Computed values

| Crystal | Space group | Case | Method | Remark | Result | experiment |
|---|---|---|---|---|---|---|
| Ni5ZnAl2 | Cmmm | neutral Zn vacancy, 32-atom cell | r²SCAN | - | density of states within about 0.4 eV of the Fermi level 0.596 states/eV per atom | - |
| MgZn2CoF8 | P-1 | - | r2SCAN+rVV10 | - | net magnetic moment 0.25 μB per atom | - |
| HgSe | Pmn21 | (100) surface, 15.8 Å film | HSE | - | calculated band gap 0.94 eV | bulk HgSe (F-43m): band gap = 0.0 eV (zero-gap material) |
| (010)-oriented Ba₂LaO₃ surface | Immm, #71 | 10.6 Å thick film | HSE | doubtful: it includes the strain energy of another functional's geometry | surface energy 0.31 J/m² | - |
| (110)-oriented Heusler Rh₂NiSn surface | - | 4.3 Å thick film | PBEsol+SOC | - | net magnetic moment 0.41 μB per atom | - |
| CrPd₂Au | P4/mmm, #123 | neutral antisite gold on the palladium sublattice (Au_Pd), supercell of 32 atoms | vdW-DF-C09 | - | density of states within about 0.4 eV of the Fermi level 0.916 states/eV per atom; spin polarisation near the Fermi level 72.28 %; net spin moment of the cell 27.97 μB; largest spin moment on one atom 3.456 μB | - |
| MgCd5SeTe5 | Pm | As substituting for Te (site 1 of 5), 1 in 10 | PET-OMat-S (machine-learned potential) | - | substitution energy 1.18 eV | - |
| Cu3AsS4 | I-42m | P substituting for As, 1 in 4 | r²SCAN | doubtful: the average over energy may be far from the value at the Fermi level itself, and can even change the other way | density of states within about 0.4 eV of the Fermi level 0.150 states/eV per atom | - |
| strontium metatantalate (SrTa₂O₆) | P-31m, #162 | (11-20) slab, 10.6 Å thick film | GGA-PBEsol | - | ionization potential 7.68 eV | - |
| (010)-oriented AgCuGeSe₃ surface | Cc, #9 | 6.0 Å thick film | HISS | - | ionization potential 6.01 eV | - |
| silver(I) selenate (Ag₂SeO₄) | Fddd, #70 | (001) slab, 9.4 Å thick film | HISS | doubtful: it includes the strain energy of another functional's geometry | surface energy 0.33 J/m² | - |
| Zr₅V₂C₂N₅ | P1, #1 | neutral nitrogen vacancy (Vac_N) (site 2 of 5), supercell of 28 atoms | GGA-PBEsol | doubtful: the cells may differ in a second way, such as a distortion that only some of them made, so their differences needn't come from the stated change | density of states within about 0.4 eV of the Fermi level 0.393 states/eV per atom | - |